Task: estimate the r2SCAN result for Cu in hcp Ru at the symmetric tilt grain boundary with boundary plane (11-21) and rotation axis [1-100] (Ru substitutional site, 0.7 Å off the boundary plane, 1 solute/0.84 nm²) (remark: this method missed its lab check).
Answer: solute binding energy relative to a substitutional site in bulk Ru, negative if bound -0.54 eV